Calculated properties

Crystal	Symmetry	System	Theory	Remark	Result
fluorosilicate glass (SiOF) with 7% F (modelled as Si36F8O68)	-	one NH3 molecule, at one cell's bottleneck, in a ring of 10 Si and 10 O atoms, centred 2.28 Å from the nearest atom of the undisturbed glass, closest contact H to O 2.07 Å	rev-vdW-DF2 on r²SCAN+rVV10 geometries	not checked against measurements; the glass is a bond-switching model	activation energy for permeation, from the gas phase to the top of the easiest path through the glass 0.20 eV; diffusion barrier (highest point on the lowest-barrier path through the glass, relative to the lowest-energy site) 0.83 eV
TiB$_2$	P6/mmm	$\mathrm{Cr_{Ti}}$, rich limits set by the pure elements or spontaneous vacancies, ignoring other compounds	RPBE on r²SCAN geometries	not checked against measurements; may not be converged with the cell's size	solution energy of Cr under Ti-rich conditions, relative to bulk Cr 2.48 eV; solution energy of Cr under B-rich conditions, relative to bulk Cr -0.63 eV
MgO	-	$\mathrm{Cr_{Mg}}$, charge +2, spin 1, about C2h symmetry, nucleus: Cr with 6 O at 1.92 to 1.99 Å, part of the defect and with the most spin	r²SCAN on HSE06 geometries	-	site spin magnetisation (Voronoi-cell integration) 1.959 electrons
F on O's site in amorphous InGaZnO4 (cooled at 3 K/ps)	-	charge +1, as a fluoride ion, with F bonded to Ga at 1.99 Å, Zn at 2.11 Å, Zn at 2.37 Å	DFT-r2SCAN	a learned potential made the glass	harmonic frequency of the defect's highest localized mode with the host clamped 384 cm-1; q$_{Bader}$ of that F -0.81 e
a free-standing (010) film of 6 cation layers cut from polar orthorhombic (Pca21) ZrO2	-	polar axis c, 2×1 cell, bare, doped with 2 Al for Zr and 1 O vacancy per 54 Å² cell, dopants in the outermost cation layer	PBEsol on r²SCAN+rVV10 geometries	the same calculation in r2SCAN+rVV10 missed its lab check; the doped film is only metastable with the dopants in the middle; includes a rearrangement of a face with the dopants in the middle	E$_{seg}$ (referenced to the film center, negative if favorable) -0.392 eV per Al
single zinc atom on the (110) face of rhodium	-	-	transition-state theory on RPBE with PBEsol's prefactor	the same calculation in r2SCAN+rVV10 missed its lab check on barriers; the prefactor is assumed, and may be tenfold off	site-exchange rate per path with a top-layer atom, 25 °C 0.062 s⁻¹; site-exchange rate per path with a top-layer atom, 100 °C 33 s⁻¹; site-exchange rate per path with a top-layer atom, 250 °C 41000 s⁻¹; site-exchange rate per path with a top-layer atom, 400 °C 2.2e+06 s⁻¹
second transition state in the aqueous cleavage of the Si-O bond of SiH(SiH3)2-OH (a cluster model of silicon) by water (helped by H3PO4)	-	3 further explicit waters, etchant at 1 mol/L, associative path; at this point: Si-O breaks and H transfer	ωB97M-V/SMD//B3LYP-D4	-	Wiberg bond index of the Si–O bond to the leaving group 0.21; charge of the central Si in Knizia's intrinsic atomic orbital scheme 0.61 e; IAO partial charge of the leaving oxygen atom -0.74 e
O at an interstitial site in amorphous In-Ga-Zn oxide (In:Ga:Zn = 1:4:1 at. ratio)	-	at a site where it rests at charge 0 as a peroxide ion, with O bonded to Ga at 1.92 Å, Ga at 1.95 Å, and O bonded to Ga at 2.03 Å, Zn at 2.06 Å	HISS	a learned potential made the glass; not checked against measurements, and a related check on crystals missed; a single hole may be bound too weakly; one site in one model; includes a lasting rearrangement of the glass	E$_{CBM}$ - E(-/0) 1.25 eV; E$_{CBM}$ - E(2-/-) 2.05 eV; E(2-/-) - E$_{VBM}$ 1.95 eV
non-crystalline In-Ga oxide of metal composition In:Ga = 2:1	-	O atom (bonded to 3 In and 1 Ga; to 2 In and 1 Ga without the defect; 3.31 Å from the defect) at an O vacancy holding one H (charge -1; as H on metal; the missing O was bonded to 2 In and 1 Ga; nearest metals In at 1.9 Å, In at 2.0 Å, Ga at 2.8 Å, In at 3.4 Å and In at 3.4 Å)	LAK on r²SCAN geometries	such values missed their lab check; a learned potential made the glass; it may ionize in a larger cell; metals trap two of the electrons, and in HSE06 such forms are almost never as stable as charge +1; includes a lasting rearrangement of the glass	¹⁷O C_Q -4.23 MHz
Ti(C$_6$H$_6$)$_2$/purge/SiH$_3$Cl/purge sequence for thermal ALD of TiSi$_2$ on Si-terminated C49-TiSi$_2$(021) (cell with a < c < b)	-	doses: 10 Pa for 2 s then 100 Pa for 10 s, with 5 s purges	a mean-field microkinetic model on rev-vdW-DF2 (worse than guessing on published processes)	this model missed its lab check; growth from the precursor alone may be false; the model has no sink for the precursor's carbon, so any that stays limits growth; some by-products' volatility is assumed; saturation is unsure, as dense layers rebuild the surface; no growth of TiSi2, with solid SiC favoured; that may be false, as this functional puts deposition too far uphill	net Si GPC at 400 °C 0.00 atoms/nm²; net Ti GPC at 400 °C 0.00 atoms/nm²
dissociation of adsorbed OH into H and O on the mixed Al/Rh-terminated (110) surface of RhAl at a precoverage of 8.9 O per nm²	-	1.01 nm² cell	rev-vdW-DF2	this method missed its lab check on clean surfaces' barriers; the surface itself rearranges; the barrier may be too high, as the path starts above the reactants' lowest state; the layer rearranges into a higher form than its reference, and a lower one may exist; may include a further rebuilding of the surface	transition-state energy relative to the adsorbed reactant 1.60 eV
(0001) LaF$_3$	-	ligand transfer F* + SiF2Cl2 → Cl* + SiF3Cl, which hands Cl to a top La atom (originally bonded to 9 F), 1.33 nm² cell	r²SCAN+rVV10	not checked against measurements; other bonds change too	reaction energy at infinite separation of both reactants and products -0.71 eV; energy of the adsorbed product state with respect to the separated reactants -1.26 eV; E$_{des}$ of the gaseous product 0.55 eV